First-principles data

When magnesium hexafluorostannate (MgSnF$_6$) in #149 is calculated with PET-MAD-S 1.6 (machine-learned potential) (remark: without LO-TO splitting), the maximum zone-center phonon frequency (no LO-TO splitting) is 600 1/cm. When CaBiS$_3$ (calcium bismuth sulfide) in #12 (in the CaBiSe$_3$ lattice) is calculated with PET-OMAD-S (machine-learned potential) (remark: without LO-TO splitting), the maximum zone-center phonon frequency (no LO-TO splitting) is 390 1/cm. We ran PBEsol on Ga2AlP3 in P3m1 (on the lattice of Ga2AlAs3) (remark: without LO-TO splitting) and found that its maximum zone-center phonon frequency (no LO-TO splitting) is 404 1/cm. We ran r2SCAN on CaFe2Al3 in P4/mmm (+1.12% shear strain between [110] and [001]) (remark: without LO-TO splitting) and found that its maximum zone-center phonon frequency (no LO-TO splitting) is 364 1/cm. We ran r2SCAN on Na$_3$TeF in #221 (remark: without LO-TO splitting) and found that its maximum zone-center phonon frequency (no LO-TO splitting) is 244 1/cm. When PbSnSe2 in P4/mmm is calculated with r2SCAN (remark: without LO-TO splitting), the maximum zone-center phonon frequency (no LO-TO splitting) is 90 1/cm. We ran vdW-DF-C09 on aluminum monotelluride (AlTe) in #225 (-1.5% strain applied along the [001] axis) (remark: without LO-TO splitting) and found that its maximum zone-center phonon frequency (no LO-TO splitting) is 185 1/cm. We ran PBEsol on RuRhAl2 in P4/mmm (remark: without LO-TO splitting) and found that its maximum zone-center phonon frequency (no LO-TO splitting) is 357 1/cm. We ran PET-OMat-S (machine-learned potential) on Cu$_2$CdSiSe$_4$ in #31 (-1% strain applied along the [100] axis) (remark: without LO-TO splitting) and found that its maximum zone-center phonon frequency (no LO-TO splitting) is 393 1/cm. When anti-CdCl2-type diyttrium carbide (+4.5% shear, axes [11$\bar{2}$0] and [1$\bar{1}$00]) is calculated with optPBE-vdW (remark: without LO-TO splitting), the maximum zone-center phonon frequency (no LO-TO splitting) is 390 1/cm. We ran r2SCAN on Pd$_3$S$_2$ (palladium sulfide) in #155 (remark: without LO-TO splitting) and found that its maximum zone-center phonon frequency (no LO-TO splitting) is 282 1/cm. When intermetallic PtNi$_2$Al in #119 is calculated with r2SCAN (remark: without LO-TO splitting), the maximum zone-center phonon frequency (no LO-TO splitting) is 316 1/cm.